Computed values

When a Cl atom (bonded to Si, and to Hf of the surface) of intact adsorbed Si2Cl6 on OH-terminated amorphous HfO2 (6.7 OH nm⁻²) (at a coverage of 0.84/nm²) is calculated with PBEsol ΔSCF on r²SCAN+rVV10 geometries (remark: its lab check passed, but had no case like this; one small patch, and a learned potential made the glass; at best metastable, as a reacted form is lower), the binding energy E_b of the chlorine 2p3/2 level with respect to the vacuum level of the surface without adsorbates (calibrated to one measured line) is 202.87 eV.